First-principles data

compound, case, theory, remark, result
wurtzite CoO(0001) with 5.7 bridging OH per nm² (a model of cobalt's native oxide), "reaction Ru(EtCp)2 → C14H17Ru* + H* (by C-H scission, and then H2O leaves to the gas; Ru(EtCp)2 = bis(ethylcyclopentadienyl)ruthenium) at a full inhibitor layer of 3-hexyne (bound by hexyne + H* → C6H11*; 2.8 per nm²), less one molecule per cell,, 1.40 nm² cell, gas at 10 Pa", transition-state theory on r2SCAN+rVV10, not checked against measurements; with estimated vibrations, "Arrhenius activation energy of the reaction from the adsorbed state at 250 °C 1.24 eV; log10 of the frequency factor for reaction of the adsorbed molecule in s⁻¹ at 250 °C 12.1; decadic logarithm of the rate coefficient in s⁻¹ for reaction out of the adsorbed state at 250 °C 0.1; decadic logarithm of the reverse reaction rate constant, k in s⁻¹, at 250 °C 10.3; Arrhenius-form activation energy for release of the gaseous product from the surface at 250 °C 0.96 eV; log10 A (s⁻¹) for desorption of the gaseous product at 250 °C 17.1"
bare tungsten(110), "reaction [C4H9S]* + HfCp2Me2 → Me* + [C4H9S]Hf(C5H5)2Me (HfCp2Me2 = bis(cyclopentadienyl)dimethylhafnium) at a full inhibitor layer of butanethiol (bound by BuSH → C4H9S* + ½ H2; 6.1 per nm²), 1.48 nm² supercell, gas pressure 10 Pa", transition-state theory on rev-vdW-DF2//r2SCAN+rVV10, "not checked against measurements; from a constrained structure, not a true saddle; the final products' energy is unknown; with estimated vibrations", "log10 of net reaction events per site per second at 150 °C, disregarding competing reactions -102.1; log10 of net reaction events per site per second at 250 °C, disregarding competing reactions -83.4; log10 of net reaction events per site per second at 350 °C, disregarding competing reactions -70.6"
"methylated a-SiO2 representing SiOCH, with surface densities of 2.8 nm⁻² for Si-CH3 and 1.4 nm⁻² for OH", "reaction O-H* + Cu(hfac)2 → O-Cu(hfac)* + Hhfac (Cu(hfac)2 = bis(hexafluoroacetylacetonato)copper) at a full inhibitor layer of (dimethylamino)trimethylsilane (bound by SiMe3(NMe2) + H* → SiC3H9* + C2H7N; 0.7 per nm²), 1.45 nm² supercell, gas pressure 10 Pa", transition-state theory on r2SCAN+rVV10, not checked against measurements; crowded by its periodic images; no saddle was found; one patch of a glass that a learned potential made; the products lie above the transition state; the slab may have a lower form; with estimated vibrations, "log10 of net reaction events per site per second at 150 °C, disregarding competing reactions -9.9; log10 of net reaction events per site per second at 250 °C, disregarding competing reactions -7.5; log10 of net reaction events per site per second at 350 °C, disregarding competing reactions -5.8"
bare ruthenium(0001), "reaction Ni(dmap)2 → C10H23N2NiO2* + H* (by C-H scission; Ni(dmap)2 = bis(1-dimethylamino-2-propoxo)nickel), surface cell area 1.57 nm²", RPBE//r2SCAN+rVV10, not checked against measurements, "reaction energy from the separated reactants to the adsorbed products, with the surface annealed -0.40 eV"
bare molybdenum(110), "MoF6 adsorbed on a full inhibitor layer of butylphosphonic acid (bound by BuPO3H2 → PC4H10O3* + ½ H2; 5.9 per nm²), 1.54 nm² supercell, gas pressure 10 Pa", transition-state theory on r2SCAN+rVV10, "not checked against measurements; each molecule is taken to wait as the bound ion; the adsorbed precursor is ionized, so this holds only at about one per cell; with estimated vibrations", "log10 θeq of the intact molecule at 400 °C, neglecting reactions -0.9"
(0001) facet of hexagonal La2O3 bearing 10.0 hydroxyl (OH) groups per square nanometer, "MoO2Cl2 adsorbed on a full inhibitor layer of aniline (bound by aniline + OH* → C6H6N* + H2O; 3.3 per nm²), less one molecule per cell,, surface cell area 1.20 nm²", HSE06-D3(BJ)//r2SCAN+rVV10, "not checked against measurements; includes a rearrangement of the surface; the slab has a lower form; the surface has many forms, and lower ones may exist", "molecular E_ads, negative for exothermic adsorption -1.72 eV"
bare copper(111), "reaction [C4H3S]* + Ru(tmm)(CO)3 → [C4H3S]Ru(tmm)(CO)2* + CO (Ru(tmm)(CO)3 = tricarbonyl(trimethylenemethane)ruthenium) at a full inhibitor layer of thiophene (bound by thiophene → C4H3S* + ½ H2; 4.7 per nm²), less one molecule per cell,, 1.48 nm² supercell, gas pressure 10 Pa", transition-state theory on optB88-vdW//r2SCAN+rVV10, not checked against measurements; an unconfirmed saddle; the separated products may be too high; with estimated vibrations, "log10 of net reaction events per site per second at 150 °C, disregarding competing reactions -15.2; log10 of net reaction events per site per second at 250 °C, disregarding competing reactions -12.5; log10 of net reaction events per site per second at 350 °C, disregarding competing reactions -10.7"
"bare cubic TaN(100), distorted", "reaction HfCp2Cl2 → Hf(C5H5)2Cl* + Cl* (HfCp2Cl2 = dichlorobis(cyclopentadienyl)hafnium), 1.54 nm² cell, gas at 10 Pa", transition-state theory on optB88-vdW//r2SCAN+rVV10, r2SCAN+rVV10 missed its lab check on sticking probabilities; a structure isn't fully relaxed; its electronic state is in doubt; the ideal slab's distortion is peculiar to this cell, "Arrhenius activation energy of the reaction from the adsorbed state at 250 °C 0.31 eV; decadic logarithm of the rate coefficient in s⁻¹ for reaction out of the adsorbed state at 250 °C 9.6; decadic logarithm of the reverse reaction rate constant, k in s⁻¹, at 250 °C 7.9; log10(r_fwd / s⁻¹) per site at 250 °C, reverse reaction neglected 4.1"
hydroxylated monoclinic ZrO2(-111) with 4.5 bridging OH nm⁻², "reaction [C2H5O]* + MoCl5 → Cl* + [C2H5O]MoCl4 at a full inhibitor layer of ethanol (bound by EtOH + OH* → C2H5O* + H2O; 4.5 per nm²), surface cell area 1.33 nm²", rev-vdW-DF2//r2SCAN+rVV10, not checked against measurements, net reaction energy with reactants and products at infinite separation -0.54 eV
clean (100)-oriented TiN surface, "inhibitor layer of iodoethane (bound by EtI → C2H5* + I*), surface cell area 1.78 nm²", r2SCAN+rVV10, this method missed its lab check on layers' densities and losses; its electronic state is in doubt, mean reaction energy of the molecules added between 0 and 0.6 per nm² -2.29 eV
amorphous HfO2 with 6.7 OH/nm², "reaction O-H* + Mo(NtBu)2(NMe2)2 → O-Mo(NtBu)2(NMe2)* + HNMe2 (Mo(NtBu)2(NMe2)2 = bis(tert-butylimido)bis(dimethylamido)molybdenum), 2.39 nm² supercell, gas pressure 10 Pa", transition-state theory on r2SCAN+rVV10, this method missed its lab check on sticking probabilities; one patch of a glass that a learned potential made, "Arrhenius activation energy of the reaction from the adsorbed state at 250 °C 0.20 eV; log10 of the frequency factor for reaction of the adsorbed molecule in s⁻¹ at 250 °C 13.3; decadic logarithm of the rate coefficient in s⁻¹ for reaction out of the adsorbed state at 250 °C 11.4; decadic logarithm of the reverse reaction rate constant, k in s⁻¹, at 250 °C 6.1; lg of the reactive collision probability at the surface at 250 °C 0.0"
bare C54-TiSi2(001), "dimethylbis(methylcyclopentadienyl)hafnium adsorbed, 1.57 nm² cell", transition-state theory on optB88-vdW//r2SCAN+rVV10, not checked against measurements; includes a rearrangement of the surface; the slab has a lower form, "Arrhenius activation energy of molecular desorption at 250 °C 1.65 eV; log10[k_des,mol (s⁻¹)] at 150 °C -1.4; log10[k_des,mol (s⁻¹)] at 250 °C 2.3; log10[k_des,mol (s⁻¹)] at 350 °C 4.9; log10[k_des,mol (s⁻¹)] at 450 °C 6.7"
bare RuO2(110), "HfCl4 adsorbed on a full inhibitor layer of aniline (bound by aniline → C6H6N* + H*; 1.7 per nm²), less one molecule per cell,, 1.18 nm² cell, gas at 10 Pa", transition-state theory on optB88-vdW//r2SCAN+rVV10, not checked against measurements; its electronic state is in doubt; r2SCAN+rVV10's magnetism here may be an artefact; with estimated vibrations, "log10 θeq of the intact molecule at 250 °C, neglecting reactions 0.0"
amorphous Al2O3 with 7.2 OH/nm², "H2 adsorbed on a full inhibitor layer of 2,2,6,6-tetramethyl-3,5-heptanedione (enol) (bound by Hthd + OH* → C11H19O2* + H2O; 1.8 per nm²), 1.11 nm² supercell, gas pressure 10 Pa", transition-state theory on HSE06-D3(BJ)//r2SCAN+rVV10, r2SCAN+rVV10 missed its lab check on layers' densities and losses; one patch of a glass that a learned potential made; the slab has a lower form, "log10 θeq of the intact molecule at 250 °C, neglecting reactions -8.3"
"Si(100)-(2×1), with one H on each dimer atom", "reaction Si-H* + Mo(NtBu)2(NMe2)2 → Si-(Mo(NtBu)2(NMe2)2·H)* (Mo(NtBu)2(NMe2)2 = bis(tert-butylimido)bis(dimethylamido)molybdenum), 2.36 nm² cell", rev-vdW-DF2//r2SCAN+rVV10, not checked against measurements, adsorbed-product state energy with respect to the isolated reactants -0.28 eV
"Si0.5Ge0.5(100), with OH on each dimer's Si and H on its Ge, on alternate sides of the row", "reaction O-H* + MoF6 → O-MoF5* + HF, 1.22 nm² cell", optB88-vdW//r2SCAN+rVV10, r2SCAN+rVV10 missed its lab check on barriers; one random arrangement of the alloy, apparent activation energy relative to the separated reactants -0.48 eV
amorphous MoO3 with 4.1 OH per nm² (a model of molybdenum's native oxide), "reaction [C5H4N]H* + HfCl4 → [C5H4N]HfCl3* + HCl at a full inhibitor layer of pyridine (bound by pyridine → C5H4N* + H*; 2.0 per nm²), less one molecule per cell,, 1.46 nm² cell", HSE06-D3(BJ)//r2SCAN+rVV10, not checked against measurements; one patch of a glass that a learned potential made, adsorbed-product state energy with respect to the isolated reactants 0.43 eV
"amorphous Si3N4 with 4.3 NH2 and 4.3 NH per nm², carrying the product of N-H* + MoO2(acac)2 → N-MoO2(acac)* + Hacac", "H2 adsorbed, surface cell area 2.33 nm²", HSE06-D3(BJ)//r2SCAN+rVV10, not checked against measurements; one patch of a glass that a learned potential made; the precursor's own reaction is doubtful; the reference surface relaxed to a lower form; the slab has a lower form, "molecular E_ads, negative for exothermic adsorption -0.08 eV"
GaN(0001) with 75% of the surface Ga atoms bearing OH and 25% bearing H2O, "tricarbonyl(trimethylenemethane)ruthenium adsorbed, 1.05 nm² supercell, gas pressure 10 Pa", transition-state theory on rev-vdW-DF2//r2SCAN+rVV10, not checked against measurements; the polar slab has an unscreened field; the slab has a lower form, "log10 θeq of the intact molecule at 250 °C, neglecting reactions -9.9"
"amorphous TiO2 carrying chemisorbed O-MoO2(acac)* (from MoO2(acac)2 + O-H*, Hacac eliminated), 4.1 OH per nm²", "reaction MoO2(acac)* + H2 → MoHO(OH)(acac)*, 1.46 nm² supercell, gas pressure 10 Pa", transition-state theory on optB88-vdW//r2SCAN+rVV10, not checked against measurements; one patch of a glass that a learned potential made; the precursor's own reaction is doubtful; with estimated vibrations, decadic logarithm of the rate coefficient in s⁻¹ for reaction out of the adsorbed state at 250 °C -6.6
clean (100)-oriented TiC surface, "reaction Ru(dmbd)(CO)3 → Ru(dmbd)(CO)2* + CO* (Ru(dmbd)(CO)3 = tricarbonyl(2,3-dimethylbutadiene)ruthenium), surface cell area 1.21 nm²", RPBE//r2SCAN+rVV10, not checked against measurements, adsorbed-product state energy with respect to the isolated reactants 0.26 eV
"SiC (4H polytype, (0001) surface, one OH bound to each top Si)", "reaction Mo(PhEt)2 → Mo(PhEt)* + PhEt (Mo(PhEt)2 = bis(ethylbenzene)molybdenum), surface cell area 0.98 nm²", optB88-vdW//r2SCAN+rVV10, not checked against measurements; on the hexagonally stacked one of this polytype's two terraces; the path was followed in a higher electronic state, "adsorbed-product state energy with respect to the isolated reactants 0.14 eV; byproduct desorption energy, E_des 0.88 eV"
a-WO3 surface (4.1 OH nm⁻²) representing the native oxide of tungsten, "reaction Ru(PhEt)(Et-chd) → C16H21Ru* + H* (by C-H scission; Ru(PhEt)(Et-chd) = (1-ethyl-1,4-cyclohexadiene)(ethylbenzene)ruthenium), 1.46 nm² supercell, gas pressure 10 Pa", transition-state theory on HSE06-D3(BJ)//r2SCAN+rVV10, "r2SCAN+rVV10 missed its lab check on sticking probabilities; a lower path may exist; an electron probably moves on adsorption; crowded by its periodic images; its electronic state is in doubt; one patch of a glass that a learned potential made; the adsorbed molecule is an ion; the path runs on past a lower product; the path was followed in a higher electronic state; the product can fall back, so it assumes a further step that takes 1 s; with estimated vibrations", "log10 of net reaction events per site per second at 150 °C, disregarding competing reactions -15.2; log10 of net reaction events per site per second at 250 °C, disregarding competing reactions -15.1; log10 of net reaction events per site per second at 350 °C, disregarding competing reactions -15.0; log10 of net reaction events per site per second at 450 °C, disregarding competing reactions -15.0"